First-principles data

amorphous HfO2 with no terminating surface groups, HfCl4 adsorbed on a full inhibitor layer of aniline (bound by aniline → C6H6N* + H*; 1.7 per nm²), surface cell area 1.19 nm² / rev-vdW-DF2//r2SCAN+rVV10 (remark: not checked against measurements; one patch of a glass that a learned potential made) / ΔE_ads for the molecularly adsorbed state (negative = stable): -1.88 eV
bare Cu(111), bis(ethylcyclopentadienyl)ruthenium adsorbed on a full inhibitor layer of 1-hexene (bound by BuCHCH2 → C6H11* + ½ H2; 2.7 per nm²), less one molecule per cell,, 1.48 nm² cell / r2SCAN+rVV10 (remark: the inhibitors move aside, over an unknown barrier) / d(C_ads–Cu_surf), shortest: 2.76 angstrom / precursor Ru height relative to the top of the undisturbed layer (highest heavy atom): -0.3 angstrom / net Bader charge of the adsorbed molecule: -0.03 e
clean (110) surface of molybdenum, reaction Si(OH)(OtBu)3 → Si(OH)(OtBu)2* + OtBu* (Si(OH)(OtBu)3 = tris(tert-butoxy)(hydroxy)silane) at a full inhibitor layer of (dimethylamino)trimethylsilane (bound by SiMe3(NMe2) → SiC5H14N* + ½ H2; 2.0 per nm²), surface cell area 1.54 nm² / rev-vdW-DF2//r2SCAN+rVV10 (remark: not checked against measurements; a product has no bond to the surface, and might desorb; other bonds change too; the inhibitors move aside, over an unknown barrier) / energy change of reaction from isolated reactants to adsorbed products: 2.13 eV
amorphous SiO2 with 4.1 OH per nm², carrying the product of O-H* + Ru(acac)2(CO)2 → O-Ru(acac)(CO)2* + Hacac, H2 adsorbed, surface cell area 1.45 nm² / rev-vdW-DF2//r2SCAN+rVV10 (remark: not checked against measurements; one patch of a glass that a learned potential made; the precursor's own reaction is doubtful; the slab has a lower form) / ΔE_ads for the molecularly adsorbed state (negative = stable): -0.68 eV
O-precovered Ru(0001) (θ = 0.25 ML, hcp hollows, 2×2 structure), bis(ethylcyclopentadienyl)ruthenium adsorbed on a full inhibitor layer of aniline (bound by aniline → C6H6N* + ½ H2; 4.0 per nm²), cell footprint 1.76 nm², gas pressure set to 10 Pa / transition-state theory on r2SCAN+rVV10 (remark: not checked against measurements; with estimated vibrations) / log10 θ_eq of the intact molecule at 250 °C, neglecting reactions: -8.3
a-Ta2O5/O-Ru(EtCp)* with 4.7 OH nm⁻², formed via O-H* + Ru(EtCp)(dmpd) → O-Ru(EtCp)* + Hdmpd, reaction Ru(EtCp)* + H2 → RuH* + EtCpH, cell footprint 1.27 nm², gas pressure set to 10 Pa / transition-state theory on optB88-vdW//r2SCAN+rVV10 (remark: not checked against measurements; a bond of the adsorbed molecule is much longer than in the gas; from a constrained structure, not a true saddle; one patch of a glass that a learned potential made; the precursor's own reaction is doubtful; the slab has a lower form; with estimated vibrations) / lg(k/s⁻¹) for the reaction starting from the adsorbed state, 250 °C: 5.2
clean (110) surface of tungsten, reaction MoCl5 → MoCl4* + Cl* at a full inhibitor layer of aniline (bound by aniline → C6H6N* + ½ H2; 2.7 per nm²), cell footprint 1.48 nm², gas pressure set to 10 Pa / transition-state theory on rev-vdW-DF2//r2SCAN+rVV10 (remark: not checked against measurements; from a constrained structure, not a true saddle; the inhibitors move aside, over an unknown barrier; with estimated vibrations) / Arrhenius activation energy referenced to the adsorbed state at 400 °C: 0.18 eV / lg(k/s⁻¹) for the reaction starting from the adsorbed state, 400 °C: 11.9 / log10(forward TOF / s⁻¹) at 400 °C, without the back reaction: 4.1
O-covered TiN(111) (1 ML O in the sites the next N layer would occupy), 1/3 of the O carrying H, reaction O-H* + MoO2(acac)2 → O-MoO2(acac)* + Hacac (MoO2(acac)2 = bis(acetylacetonato)dioxomolybdenum), surface cell area 1.62 nm² / rev-vdW-DF2//r2SCAN+rVV10 (remark: not checked against measurements; other bonds change too) / reaction energy between isolated reactants and isolated products: 0.01 eV
a-Si3N4 (F: 4.3 nm⁻², NH: 4.3 nm⁻²), reaction N-H* + Mo(PhEt)2 → N-Mo(PhEt)(PhEt·H)* (Mo(PhEt)2 = bis(ethylbenzene)molybdenum), surface cell area 1.16 nm² / r2SCAN+rVV10 (remark: one patch of a glass that a learned potential made; the slab has a lower form) / lower bound for the imaginary normal-mode frequency of the first-order saddle point: 1257 cm^-1
bare WC(0001), W termination, reaction Hf(NEtMe)4 → C12H31HfN4* + H* (by C-H scission; Hf(NEtMe)4 = tetrakis(ethylmethylamido)hafnium), surface cell area 0.88 nm² / optB88-vdW//r2SCAN+rVV10 (remark: r2SCAN+rVV10 missed its lab check on barriers; a lower, reacted state exists; crowded by its periodic images) / E_TS − E_IS, with the adsorbed state as initial state (IS): 0.50 eV
hydroxylated monoclinic ZrO2(-111) (4.5 bridging OH per nm²) bearing the product of O-H* + MoOF4 → O-MoOF3* + HF, reaction MoOF3* + H2 → MoHF3(OH)*, cell footprint 1.33 nm², gas pressure set to 10 Pa / transition-state theory on rev-vdW-DF2//r2SCAN+rVV10 (remark: not checked against measurements; includes a rearrangement of the surface; the product can fall back, so it assumes a further step that takes 1 s; with estimated vibrations) / base-10 logarithm of the per-site net rate in s⁻¹ at 150 °C, assuming no competing reactions: -15.9 / base-10 logarithm of the per-site net rate in s⁻¹ at 250 °C, assuming no competing reactions: -15.1 / base-10 logarithm of the per-site net rate in s⁻¹ at 350 °C, assuming no competing reactions: -14.5 / base-10 logarithm of the per-site net rate in s⁻¹ at 450 °C, assuming no competing reactions: -14.1
rutile SnO2(110), hydroxylated (terminal OH: 4.7 nm⁻², bridging OH: 4.7 nm⁻²), reaction O-H* + RuCp2 → O-Ru(C5H5)* + CpH (RuCp2 = bis(cyclopentadienyl)ruthenium), cell footprint 1.29 nm², gas pressure set to 10 Pa / transition-state theory on HSE06-D3(BJ)//r2SCAN+rVV10 (remark: not checked against measurements; other bonds change too; sensitive to the slab's thickness) / Arrhenius-form activation energy for release of the gaseous product from the surface at 250 °C: 1.07 eV / log10[k_des(product) (s⁻¹)] at 250 °C: 7.9